{"formula": "silver interstitial near the heterointerface of an amorphous Al2O3 film on amorphous InGaZn4O7", "case": "0.1 Å into the amorphous InGaZn4O7 from interface 1, bonded to 4 O at charge +3, bonded to 4 O + 1 Zn at charge +1", "xc": "hybrid DFT (HSE06)", "remark": "one site in one model; the glass itself may hold the carrier; not converged with the cell's size; its depth differs with its charge; includes rebonding", "charge transition level above the a-InGaZn4O7 VBM for +3 → +2, at the fixed geometry of the initial charge state [eV]": 1.99, "lattice relaxation energy following the vertical +3 → +2 transition [eV]": 1.44, "mass-weighted atomic displacement on charge capture or emission, ΔQ (+3/+2) [amu^½ Å]": 7.6}